DFT results

According to WC, HfZr2TiN2 (Pm, #6) has a calculated band-gap energy of 0.00 eV.
According to r2SCAN+D3(BJ), ordered HfS1.2Te0.8 (P3m1, #156) has a calculated band-gap energy of 0.00 eV.
At the HSE06 level, LiCo2IO6 (R3, #146) (+1.5% biaxial strain in the (10-10) plane) (remark: doubtful: the k-points may have missed a band edge, or a crossing of bands) shows a calculated band-gap energy of 2.01 eV.
According to HSE06, CdHg2ZnTe4 (R3m, #160) (on the lattice of PbHg2ZnTe4) has a calculated band-gap energy of 0.00 eV.
According to rev-vdW-DF2, SnSi4C3Ge2 (Imm2, #44) (+1% biaxial strain in the (100) plane, other dimensions held) has a calculated band-gap energy of 0.00 eV.
At the evGW0@r2SCAN level, Sc2Si4O11 (P-1, #2) (at 3 GPa) shows a calculated band-gap energy of 7.60 eV.
According to HSE06, Rb2CaMgSb2 (P21/m, #11) has a calculated band-gap energy of 1.83 eV.
According to r²SCAN, Ca2Au4Zn3Ga (P-4m2, #115) (-4.5% uniaxial strain along [110]) has a calculated band-gap energy of 0.00 eV.
According to r²SCAN, CaCu3PdZn2 (Fmm2) (-1.6% biaxial strain in the (001) plane) has a calculated band-gap energy of 0.00 eV.
According to r²SCAN, Y3ScIn4 (Im-3m) has a calculated band-gap energy of 0.00 eV.
At the HSE06+D3 level, C8H6Te2 (P21/c, #14) shows a calculated band-gap energy of 2.81 eV.
According to optB88-vdW, V2Mn3CoSi2 (R3m) has a calculated band-gap energy of 0.00 eV.